[PW91] trigonal ordered Si0.5Ge0.5 (space group #156), Bi substitutional on Ge (BiGe) (site 5 of 6), sublattice concentration 1/18 (remark: doubtful: it includes the strain energy of another functional's geometry): substitution energy E_sub = 1.53 eV
[PW91] CuPt-ordered GaAlAs2 (space group R3m), Mg substituting for Al, 1 in 7 (remark: doubtful: it includes the strain energy of another functional's geometry): substitution energy E_sub = 0.86 eV
[PET-MAD-S 1.6 (machine-learned potential)] D019 Ti3Ga, Al substitutional on Ga (AlGa), sublattice concentration 1/6: substitution energy E_sub = 0.22 eV
[r2SCAN+D3(BJ)-ATM] hexagonal ordered W0.75Mo0.25S2 (space group #187), Sc substitutional on Mo (ScMo), sublattice concentration 1/4 (remark: doubtful: it includes the strain energy of another functional's geometry): substitution energy E_sub = 0.52 eV
[DFT (LDA)] trigonal Pt1 S2 Se2 Sn1 (space group #156), P substitutional on S (PS) (next to 3 Pt), sublattice concentration 1/8 (remark: doubtful: it includes the strain energy of another functional's geometry): substitution energy E_sub = 0.67 eV
[PBE+D3(BJ)] trigonal O4 Sn1 Zr1 (space group #164), Cl substitutional on O (ClO) (next to 3 Sn), sublattice concentration 1/16: substitution energy E_sub = 2.06 eV
[DFT-PBEsol] orthorhombic Li7 Sn2 (space group #65), In substitutional on Sn (InSn) (next to 14 Li), sublattice concentration 1/8: substitution energy E_sub = 0.90 eV
[SevenNet-l3i5 (machine-learned potential)] NbMoCN (space group P3m1), B substituting for C, 1 in 9: substitution energy E_sub = -0.58 eV
[r2SCAN+rVV10] monoclinic N3 Sc2 Y1 (space group #10), O substitutional on N (ON) (site 4 of 4), sublattice concentration 1/12 (remark: doubtful: it includes the strain energy of another functional's geometry): substitution energy E_sub = -3.00 eV
[DFT-PBEsol] trigonal Al2 As3 In1 (space group #156), Sn substitutional on Al (SnAl) (site 1 of 2), -1% biaxial strain in the (0001) plane (cubic {111}), 1 in 8 substituted: substitution energy E_sub = 1.47 eV
[SevenNet-l3i5 (machine-learned potential)] rhombohedral Ga7 Te10 (space group #155), Cl substitutional on Te (ClTe) (site 2 of 5), sublattice concentration 1/20: substitution energy E_sub = -0.94 eV
[PET-MAD-S 1.6 (machine-learned potential)] hexagonal Cu1 Nb1 (space group #194), Ta substitutional on Nb (TaNb), sublattice concentration 1/16 (remark: doubtful: it relaxed to a cell whose proportions differ from the given one's by over 8%): substitution energy E_sub = -0.02 eV
[DFT-PBE] Ba2TaSnO6 (space group P4/mmm), Nb substituting for Ta, 1 in 4: substitution energy E_sub = 0.26 eV
[PBE+D3] alpha-Ge3N4, O substitutional on N (ON) (site 3 of 4), sublattice concentration 1/16 (remark: doubtful: it includes the strain energy of another functional's geometry): substitution energy E_sub = -0.78 eV
[optB88-vdW] Si2GeSn (space group P3m1), Sb substituting for Sn (site 2 of 2), 1 in 8: substitution energy E_sub = 0.54 eV
[DFT-PBEsol] TaSi5C6 (space group P3m1), Al substituting for Si (site 4 of 5), 1 in 20: substitution energy E_sub = 0.90 eV